{"compound": "BiO3V", "space_group": "R3m, No. 160", "method": "DFT-PBEsol", "net magnetization [μB/atom]": 0.40}